DFT results

monoclinic GaAlS3 (space group Cc, no. 9), (010)-oriented surface, d_slab = 12.8 Å by r²SCAN+rVV10 → theoretical band gap 2.54 eV
Al3AsP2O12 (space group C2) by MACE-MPA-0+D3(BJ) (machine-learned potential) → transverse wave speed c_T in a polycrystalline solid 3.261 km/s, θ_D^el 449.7 K
hexagonal Li5Mg (space group P-62m, no. 189), (10-10)-oriented surface, d_slab = 13.7 Å by PBEsol → vacuum work function 2.99 eV
trigonal GaAlTe2 (space group P3m1, no. 156), two-dimensional (2D) nanosheet, 2 monolayers by HSE06@PBE → theoretical band gap 1.98 eV
tetragonal LaRhSi3 (space group I4mm, no. 107), (100)-oriented surface, d_slab = 4.2 Å by PBEsol → density of electronic states g(E) within roughly 0.2 eV on either side of the Fermi level 0.656 states/eV per atom
rhombohedral In2Ga2AlP5 (space group R3m, no. 160), (11-20)-oriented surface, d_slab = 4.0 Å by revPBE+D3(BJ) → theoretical direct band gap 2.142 eV
InScO3 (space group R32), neutral In vacancy, 40-atom cell, from the pure elements by PBEsol → formation energy 8.39 eV
monoclinic Cu2GaAlO4 (space group C2/m, no. 12), neutral vacancy on the copper sublattice, +2.4% biaxial (10-10) strain, 32-atom supercell, elemental reference states by r²SCAN+rVV10 (remark: doubtful: it includes the strain energy of another functional's geometry) → formation energy 1.35 eV